We ran PBEsol ΔSCF on r2SCAN+rVV10 geometries on a Si atom (bonded to N and 3 C; one of 2 alike) of intact adsorbed SiMe3(NHSiMe3) on HfO<sub>2</sub>(-111) (monoclinic, hydroxylated, 2.3 terminal OH nm⁻² + 2.3 bridging OH nm⁻²) (coverage 0.76 × 10¹⁴ cm⁻²) (remark: not checked against measurements) and found that its core-level Si 2p3/2 binding-energy shift (relative to Si bonded to N and 3 C in gaseous SiMe3(NHSiMe3)) is -0.09 eV.
We ran PBEsol ΔSCF on r2SCAN+rVV10 geometries on a Si atom (bonded to 2 H, and to O and Ir of the surface) of intact adsorbed SiH2 on (2×2)-O_fcc/Ir(111) at θ_O = 0.25 (coverage 0.98 × 10¹⁴ cm⁻²) (remark: not checked against measurements; at best metastable, as a reacted form is lower; a bond of the surface opens) and found that its Si 2p3/2 BE shift from Si with 2 bonded H neighbors in SiH<sub>2</sub> vapor (WF of the adsorbate-free surface added) is -3.16 eV.
When a Si atom (in C5H15N2Si; bonded to 2 N and C, and to 2 W of the surface) of reacted SiMe2(NMe2)2 (split into C5H15N2Si (on W) and CH3 (on W)) on bare W(110) (coverage 0.88 per nm²) is calculated with RPBE ΔSCF on r2SCAN+rVV10 geometries (remark: not checked against measurements; other products may be lower), the core-level Si 2p3/2 binding-energy shift (relative to Si bonded to 2 N and 2 C in gaseous SiMe2(NMe2)2, after adding the adsorbate-free surface's work function) is -0.94 eV.
When a Si atom (in C2H6ClSi; bonded to 2 C and Cl, and to Ni of the surface) of reacted SiMe2Cl2 (split into C2H6ClSi (on Al and Ni) and Cl (on Al and Ni)) on clean (110) surface of NiAl (coverage 1.08 × 10¹⁴ cm⁻²) is calculated with PBEsol ΔSCF on r2SCAN+rVV10 geometries (remark: not checked against measurements; other products may be lower), the core-level Si 2p3/2 binding-energy shift (relative to Si bonded to 2 C and 2 Cl in gaseous SiMe2Cl2, after adding the adsorbate-free surface's work function) is -2.82 eV.
When a Si atom (in SiH3; bonded to 3 H, and to O of the surface) of the adsorbed product of the step O-H* + Si2H6 → O-SiH3* + SiH4 on (101) face of alpha-cristobalite SiO<sub>2</sub> carrying 4.9 hydroxyls per square nanometre as single silanols (coverage 0.61 × 10¹⁴ cm⁻²) is calculated with PBEsol ΔSCF on r2SCAN+rVV10 geometries (remark: not checked against measurements; the product may have lower forms), the Si 2p3/2 binding energy shift relative to Si bonded to 3 H and Si in gas-phase Si<sub>2</sub>H<sub>6</sub> is 0.68 eV.
When a Si atom (bonded to 2 F, and to 3 Ru of the surface) of intact adsorbed SiF2 on bare Ru(0001) (coverage 0.99 per nm²) is calculated with RPBE ΔSCF on r2SCAN+rVV10 geometries (remark: not checked against measurements), the Si 2p3/2 BE shift from Si with 2 bonded F neighbors in SiF<sub>2</sub> vapor (WF of the adsorbate-free surface added) is -4.79 eV.
We ran RPBE ΔSCF on r2SCAN+rVV10 geometries on a Si atom (bonded to N and 3 C; one of 2 alike) of intact adsorbed SiMe3(NHSiMe3) on clean (111) surface of rhodium (coverage 1.01 × 10¹⁴ cm⁻²) (remark: not checked against measurements; at best metastable, as a reacted form is lower) and found that its core-level Si 2p3/2 binding-energy shift (relative to Si bonded to N and 3 C in gaseous SiMe3(NHSiMe3), after adding the adsorbate-free surface's work function) is -0.59 eV.
We ran r2SCAN ΔSCF on r2SCAN+rVV10 geometries on a Si atom (bonded to 2 H and I, and to Si of the surface) of intact adsorbed SiH2I2 on bare NiSi(010), in the setting Pnma, whose b is the shortest axis (coverage 0.89 per nm²) (remark: not checked against measurements; the thin slab distorts; the surface is metastable, as it has a lower form; partly dissociated, with a bond stretched by over 18%; at best metastable, as a reacted form is lower) and found that its Si 2p3/2 XPS chemical shift vs. Si bonded to 2 H and 2 I in SiH<sub>2</sub>I<sub>2</sub> vapor with the adsorbate-free surface's work function added is -2.87 eV, its initial-state contribution to the Si 2p3/2 core-level shift relative to Si bonded to 2 H and 2 I in gas-phase SiH<sub>2</sub>I<sub>2</sub>, after adding the work function of the adsorbate-free surface is -0.36 eV and its final-state (screening) part of the Si 2p3/2 shift (relative to Si bonded to 2 H and 2 I in gaseous SiH2I2, after adding the adsorbate-free surface's work function) is -2.51 eV.
We ran PBEsol ΔSCF on r2SCAN+rVV10 geometries on a Si atom (bonded to O and 3 C) of intact adsorbed SiMe3(OMe) on clean (110) surface of RuAl (coverage 1.00 × 10¹⁴ cm⁻²) (remark: not checked against measurements; at best metastable, as a reacted form is lower; the hole is probably overscreened in this small cell) and found that its core-level Si 2p3/2 binding-energy shift (relative to Si bonded to O and 3 C in gaseous SiMe3(OMe), after adding the adsorbate-free surface's work function) is -0.12 eV.
When a Si atom (bonded to 3 H and N; one of 3 alike) of intact adsorbed trisilylamine on clean Si(100)-p(2×2) surface with asymmetric dimers (coverage 0.85 × 10¹⁴ cm⁻²) is calculated with r2SCAN ΔSCF on r2SCAN+rVV10 geometries (remark: not checked against measurements; at best metastable, as a reacted form is lower), the Si 2p3/2 CLS (reference: Si bonded to 3 H and N in SiH<sub>3</sub>(NSi<sub>2</sub>H<sub>6</sub>) gas) is -0.47 eV, the initial-state part of the Si 2p3/2 shift (relative to Si bonded to 3 H and N in gaseous SiH3(NSi2H6)) is 1.49 eV and the final-state (screening) part of the Si 2p3/2 shift (relative to Si bonded to 3 H and N in gaseous SiH3(NSi2H6)) is -1.96 eV.
When a Si atom (bonded to H and 3 C) of intact adsorbed SiHMe3 on clean (111) surface of copper (coverage 1.14 × 10¹⁴ cm⁻²) is calculated with RPBE ΔSCF on r2SCAN+rVV10 geometries (remark: not checked against measurements), the core-level Si 2p3/2 binding-energy shift (relative to Si bonded to H and 3 C in gaseous SiHMe3, after adding the adsorbate-free surface's work function) is -1.03 eV.
We ran r2SCAN ΔSCF on r2SCAN+rVV10 geometries on a Si atom (in C2H9N2Si; bonded to H and 2 N, and to N of the surface) of the adsorbed product of the step N-SiH(NMe2)2* + NH3 → N-SiH(NH2)(NMe2)* + HNMe2 (earlier: SiH(NMe2)3 binds at N-H and loses NMe2 as HNMe2) on β-Si3N4(0001) with 6.0 NH2 and 6.0 NH per nm² (coverage 0.67 per nm²) (remark: not checked against measurements; the product may have lower forms) and found that its core-level Si 2p3/2 binding-energy shift (relative to Si bonded to H and 3 N in gaseous SiH(NMe2)3) is -1.06 eV, its initial-state part of the Si 2p3/2 shift (relative to Si bonded to H and 3 N in gaseous SiH(NMe2)3) is -0.27 eV and its final-state (screening) part of the Si 2p3/2 shift (relative to Si bonded to H and 3 N in gaseous SiH(NMe2)3) is -0.79 eV.
When a Si atom (in C6H15O3Si; bonded to 3 O, and to O of the surface) of reacted Si(OEt)4 (split into C6H15O3Si (on O and Zn) and C2H5O (on Zn)) on bare, unpassivated amorphous InGaZnO<sub>4</sub> (coverage 0.86 × 10¹⁴ cm⁻²) is calculated with HSE06 ΔSCF on r2SCAN+rVV10 geometries (remark: not checked against measurements; one small patch, and a learned potential made the glass; other products may be lower), the core-level Si 2p3/2 binding-energy shift (relative to Si bonded to 4 O in gaseous Si(OEt)4) is 0.80 eV.
We ran r2SCAN ΔSCF on r2SCAN+rVV10 geometries on a Si atom (in Cl3Si; bonded to 3 Cl, and to Ti of the surface) of reacted SiCl4 (split into Cl3Si (on Ti) and Cl (on Ti)) on clean (100) surface of TiN (coverage 0.86 × 10¹⁴ cm⁻²) (remark: not checked against measurements; other products may be lower) and found that its Si 2p3/2 BE shift from Si with 4 bonded Cl neighbors in SiCl<sub>4</sub> vapor (WF of the adsorbate-free surface added) is -5.55 eV, its initial-state Si 2p3/2 binding energy shift (vs. Si bound to 4 Cl in gaseous SiCl<sub>4</sub>, work function of the adsorbate-free surface added) is -3.08 eV and its relaxation contribution to the Si 2p3/2 chemical shift relative to Si bonded to 4 Cl in the free SiCl<sub>4</sub> molecule, after addition of the adsorbate-free substrate's work function is -2.47 eV.
We ran PBEsol ΔSCF on r2SCAN+rVV10 geometries on a Si atom (in SiH3; bonded to 3 H, and to 2 Zr of the surface) of reacted Si2H6 (split into SiH3 (on O) and SiH3 (on Zr)) on clean (-111) face of ZrO<sub>2</sub> in the monoclinic phase (coverage 0.75 × 10¹⁴ cm⁻²) (remark: not checked against measurements; other products may be lower) and found that its Si 2p3/2 binding energy shift relative to Si bonded to 3 H and Si in gas-phase Si<sub>2</sub>H<sub>6</sub> is -2.31 eV.
When a Si atom (bonded to N and 3 C; one of 2 alike) of intact adsorbed SiMe3(NHSiMe3) on pristine (001) facet of C54-type TiSi<sub>2</sub> (coverage 0.64 × 10¹⁴ cm⁻²) is calculated with RPBE ΔSCF on r2SCAN+rVV10 geometries (remark: not checked against measurements; the thin slab distorts; the surface is metastable, as it has a lower form; a bond of the surface opens; the hole is probably overscreened in this small cell), the core-level Si 2p3/2 binding-energy shift (relative to Si bonded to N and 3 C in gaseous SiMe3(NHSiMe3), after adding the adsorbate-free surface's work function) is -0.49 eV.
When a Si atom (bonded to 4 F, and to O of the surface) of intact adsorbed SiF4 on hydroxylated α-Al2O3(0001), with 15.3 bridging OH per nm² (coverage 0.73 per nm²) is calculated with HSE06 ΔSCF on r2SCAN+rVV10 geometries (remark: not checked against measurements; a bond of the surface opens), the shift in Si 2p3/2 core ionisation energy relative to silicon attached to 4 F in SiF<sub>4</sub> gas is -3.57 eV.
When a Si atom (in C4H13N2Si; bonded to H and 2 N, and to N of the surface) of reacted SiH(NMe2)3 (split into C4H13N2Si (on Al and N) and C2H6N (on Al)) on clean (10-10) surface of AlN (coverage 1.08 × 10¹⁴ cm⁻²) is calculated with HSE06 ΔSCF on r2SCAN+rVV10 geometries (remark: not checked against measurements; other products may be lower), the core-level Si 2p3/2 binding-energy shift (relative to Si bonded to H and 3 N in gaseous SiH(NMe2)3) is 0.23 eV.
We ran PBEsol ΔSCF on r2SCAN+rVV10 geometries on a Si atom (bonded to H, and to 3 Mo of the surface) of intact adsorbed Si2H6 on clean (110) surface of molybdenum (coverage 0.89 × 10¹⁴ cm⁻²) (remark: not checked against measurements; partly dissociated, with a bond stretched by over 18%; at best metastable, as a reacted form is lower) and found that its Si 2p3/2 XPS chemical shift vs. Si bonded to 3 H and Si in Si<sub>2</sub>H<sub>6</sub> vapor with the adsorbate-free substrate's work function added is -1.93 eV.